compound, case, method, remark, defect level (+1/0) measured from the valence band edge of monoclinic HfO2 [eV]
O vacancy near the interface of monoclinic HfO2(001) on amorphous SiO2, "site in the amorphous SiO2 film, 6.2 Å off interface 1, CN = 2 (Si)", HISS, one site in one model; a metastable level in HSE06; the same calculation in HSE06 missed its lab check, 1.70